Calculated properties

Within MACE-MPA-0 (machine-learned potential), SnGe7 (space group P-43m) is found to have a shear modulus (Hill average) of 32.60 GPa, a Young's modulus (Hill average) of 83.73 GPa, an elastic constant C11 of 95.10 GPa, an elastic constant C12 of 49.43 GPa, an elastic constant C44 of 41.40 GPa and a Poisson's ratio (Hill average) of 0.284.
Sc2O2Se (space group I4/mmm) was studied in DFT-LDA, where its shear modulus (Hill average) equals 41.70 GPa, its Young's modulus (Hill average) equals 111.7 GPa, its elastic constant C11 equals 261.9 GPa, its elastic constant C12 equals 69.42 GPa and its elastic constant C13 equals 47.47 GPa.
TiSiO4 (space group F-43m) (on the lattice of ZrSiO4) was studied in GGA-PBE, where its shear modulus (Hill average) equals 31.46 GPa, its Young's modulus (Hill average) equals 80.54 GPa, its elastic constant C11 equals 92.14 GPa, its elastic constant C12 equals 45.50 GPa and its elastic constant C44 equals 38.44 GPa.
Within MACE-MPA-0 (machine-learned potential), HfZrTi2Se8 (space group Pm) is found to have a shear modulus (Hill average) of 25.54 GPa and a Young's modulus (Hill average) of 66.72 GPa.
Within MACE-MPA-0 (machine-learned potential), Ta2WN3 (space group P-62m) is found to have a shear modulus (Hill average) of 76.40 GPa, a Young's modulus (Hill average) of 213.7 GPa, an elastic constant C11 of 463.2 GPa, an elastic constant C12 of 365.8 GPa, an elastic constant C13 of 255.4 GPa and an elastic constant C33 of 498.3 GPa.
FeCoCu (space group P3m1) was studied in EAM (force field), where its shear modulus (Hill average) equals 45.06 GPa, its Young's modulus (Hill average) equals 122.2 GPa, its elastic constant C11 equals 239.9 GPa, its elastic constant C12 equals 108.4 GPa, its elastic constant C13 equals 78.28 GPa and its elastic constant C33 equals 263.9 GPa.
iron palladium (space group R-3m) was studied in PET-OMat-S (machine-learned potential), where its shear modulus (Hill average) equals 62.03 GPa, its Young's modulus (Hill average) equals 164.6 GPa, its elastic constant C11 equals 241.2 GPa, its elastic constant C12 equals 122.0 GPa, its elastic constant C13 equals 97.70 GPa and its elastic constant C33 equals 311.4 GPa.
Within Stillinger-Weber (force field), Hg4S2SeTe (space group P3m1) is found to have a shear modulus (Hill average) of 17.96 GPa, a Young's modulus (Hill average) of 48.55 GPa, an elastic constant C11 of 76.49 GPa, an elastic constant C12 of 43.16 GPa, an elastic constant C13 of 41.08 GPa and an elastic constant C33 of 88.12 GPa.
Within PET-OMat-S (machine-learned potential), Au3TaSe2Te2 (space group Cmm2) is found to have a shear modulus (Hill average) of 13.78 GPa, a Young's modulus (Hill average) of 35.16 GPa, a Poisson's ratio (Hill average) of 0.276, a longitudinal speed of sound in a polycrystal of 2.365 km/s, a transverse speed of sound in a polycrystal of 1.316 km/s and an elastic Debye temperature of 139.0 K.
Within GGA-PBEsol, Sc3AlN4 (space group C2/m) is found to have a shear modulus (Hill average) of 157.1 GPa, a Young's modulus (Hill average) of 380.3 GPa, a Poisson's ratio (Hill average) of 0.210, a longitudinal speed of sound in a polycrystal of 9.985 km/s and a transverse speed of sound in a polycrystal of 6.046 km/s.
Within PET-OMat-S (machine-learned potential), MoSO4 (space group Cmmm) (remark: doubtful: it relaxed to a cell whose proportions differ from the given one's by over 8%) is found to have a shear modulus (Hill average) of 55.31 GPa, a Young's modulus (Hill average) of 150.5 GPa, a Poisson's ratio (Hill average) of 0.360, a longitudinal speed of sound in a polycrystal of 7.261 km/s, a transverse speed of sound in a polycrystal of 3.391 km/s and an elastic Debye temperature of 510.4 K.
ZnGa6SiN8 (space group Pm) was studied in GFN1-xTB (tight binding), where its shear modulus (Hill average) equals 50.13 GPa, its Young's modulus (Hill average) equals 127.9 GPa, its Poisson's ratio (Hill average) equals 0.275, its longitudinal speed of sound in a polycrystal equals 5.640 km/s, its transverse speed of sound in a polycrystal equals 3.140 km/s and its elastic Debye temperature equals 445.8 K.
Within SevenNet-l3i5 (machine-learned potential), MgSnZn2O4 (space group C2/m) is found to have a shear modulus (Hill average) of 29.29 GPa and a Young's modulus (Hill average) of 79.59 GPa.
Within SevenNet-0 (machine-learned potential), HfSnZr2O6Te2 (space group Fmm2) is found to have a shear modulus (Hill average) of 10.48 GPa and a Young's modulus (Hill average) of 28.01 GPa.
Pd2PtNi5 (space group Cmmm) was studied in MACE-MPA-0 (machine-learned potential), where its shear modulus (Hill average) equals 79.42 GPa and its Young's modulus (Hill average) equals 209.8 GPa.
Within GFN1-xTB (tight binding), Pb6SnSe7 (space group I4/mmm) is found to have a shear modulus (Hill average) of 44.58 GPa, a Young's modulus (Hill average) of 115.9 GPa, an elastic constant C11 of 160.0 GPa, an elastic constant C12 of 128.2 GPa, an elastic constant C13 of 2.54 GPa and an elastic constant C33 of 280.4 GPa.